PBEsol+SOC run on Cs3 Po2 Se2 Ta1 (Fmm2) (remark: doubtful: it includes the strain energy of another functional's geometry) finished: heat of formation = -0.78 eV per atom
HSE06 run on Cu3 Si2 (R3̄m) finished: heat of formation = 0.11 eV per atom
PBEsol run on Al3 As2 Cu1 Se2 (P4̄m2) finished: heat of formation = -0.51 eV per atom
WC run on Ag3Cd (Pm-3m) finished: heat of formation = -0.06 eV per atom
LDA run on Ga1 Pd1 Ru1 Zr1 (I4̄m2) finished: heat of formation = -0.66 eV per atom
HSE06 run on Al5N2AsSb2 (Cm) finished: heat of formation = -0.47 eV per atom
HSE06 run on Hf1 N4 Ti1 Zr2 (I4/mmm) (remark: doubtful: it includes the strain energy of another functional's geometry) finished: heat of formation = -1.78 eV per atom
SevenNet-0 (machine-learned potential) run on As1 Cu2 La1 P1 (I4mm) (remark: doubtful: it relaxed to a cell whose proportions differ from the given one's by over 8%) finished: heat of formation = -0.75 eV per atom
LAK run on Nb6 Pt1 V1 (Pm3̄) finished: heat of formation = -0.26 eV per atom
HSE06 run on Au2 Pt1 (Cmcm) (remark: doubtful: it includes the strain energy of another functional's geometry) finished: heat of formation = 0.04 eV per atom
AM05 run on Nb₂CSb MAX phase finished: heat of formation = -0.50 eV per atom
AM05 run on Cu1 Li4 Si1 (P4/mmm) finished: heat of formation = 0.22 eV per atom
LDA run on Na1 Pt2 S3 (R3̄m) finished: heat of formation = -0.71 eV per atom
PET-OMat-S (machine-learned potential) run on Cu4 Ga2 Y1 (I4/mmm) finished: heat of formation = -0.27 eV per atom
PBEsol run on Ge2 Ir1 Mg4 Rh1 (P6̄m2) finished: heat of formation = -0.49 eV per atom
optB88-vdW run on Ag1 Al1 Co1 Ni1 (Pmm2) (remark: doubtful: it includes the strain energy of another functional's geometry) finished: heat of formation = 0.01 eV per atom